Computed values

With MACE-MPA-0 (machine-learned potential), we obtain for Ru3RhSn8 in No. 89 (remark: without LO-TO splitting) a top zone-centre optical mode of 173 cm-1.